Crystal & Space group & Functional & Result \\
\hline
ZrWIr6 & P4/mmm & HSE06 hybrid DFT & density of states within about 0.2 eV of the Fermi energy 0.230 states/eV per atom \\
AlYLi$_{2}$O$_{4}$ & I$\bar{4}$2m, No. 121 & mBJ & computed E$_{g}$^dir 6.450 eV \\